monoclinic zirconium tungsten telluride (ZrWTe4) [P2/m]; r2SCAN+rVV10; atomic volume 28 Å³/atom
orthorhombic Au2ClBr [Amm2]; PET-MAD-S 1.6 (machine-learned potential); ΔHf 0.0 eV per atom
orthorhombic NbSiO4 [Cmmm]; MACE-MPA-0 (machine-learned potential); lowest q = 0 optical phonon frequency ν_opt (minus sign if imaginary) 148.0 1/cm
CaZrPd2Pb [Cmmm]; PET-OMAD-S (machine-learned potential); ΔHf -0.6 eV per atom
tetragonal Ba6SiGeO10 [I-42m], (110) plane strained biaxially by -1%; rigid-ion Morse (force field); atomic volume 17 Å³/atom
Cd6STe5 [P-4m2]; DFT (r2SCAN); theoretical density 5.566 g cm⁻³; mean distance to the closest neighbouring atom 2.775 angstrom; a-axis lattice constant 4.572 angstrom; unit-cell parameter c 19.19 angstrom; mean distance d_avg of the 4 nearest atoms from the Cd site 2.793 angstrom
orthorhombic PbSnSTe [Pmm2], (001) plane strained biaxially by +1.5%; MACE-MPA-0 (machine-learned potential); E(ε) − E(0) 2.930 meV per atom; mean in-plane stress σ∥ (positive = tensile) 0.977 GPa
MgSO4 [Cmcm]; r2SCAN0; calculated VBM–CBM gap 8.9 eV